Bi2 Ca1 O6 Si1 (P-1); r2SCAN meta-GGA; net spin moment: 0.0 μB per atom
Mn1 Ni1 Sc1 (Imma); r2SCAN meta-GGA; net spin moment: 1.0 μB per atom
Y3Cu4 (Immm); r2SCAN meta-GGA; net spin moment: 0.0 μB per atom
Bi3 Pd5 Sc2 (Pm); r2SCAN+rVV10; net spin moment: 0.0 μB per atom